| Formula | Symmetry | Case | Functional | Remark | Result |
|---|---|---|---|---|---|
| Co2Ir | No. 139 | - | PBE | not the ground state; doubtful | lattice constant c 10.59 Å |
| Ni3Sn2Bi2 | No. 12 | biaxially strained by +4.5% in the (001) plane | r2SCAN | doubtful: the cell's symmetry or starting geometry may have kept it from a lower structure | lattice constant c 5.329 Å; density 9.747 g/cm³; mean distance to the nearest neighbour 2.695 Å; shortest distance from Sn to its first shell of neighbours 2.686 Å; longest distance from Sn to its first shell of neighbours 2.780 Å; strain normal to the (001) plane -4.049 % |
| Co3PtGeSi3 | R3 | -0.75% biaxial strain in the (11-20) plane | PBE | - | lattice constant c 8.033 Å; density 9.065 g/cm³; mean distance to the nearest neighbour 2.375 Å; shortest distance from Si to its first shell of neighbours 2.354 Å; longest distance from Si to its first shell of neighbours 3.015 Å; strain normal to the (11-20) plane 0.770 % |
| ordered Mg0.25Zn0.75O | No. 121 | biaxially strained by +1.5% in the (100) plane | PBE | - | lattice constant c 9.364 Å; density 4.776 g/cm³; mean distance to the nearest neighbour 1.997 Å; shortest distance from O to its first shell of neighbours 1.991 Å; longest distance from O to its first shell of neighbours 2.009 Å; strain normal to the (100) plane -2.247 % |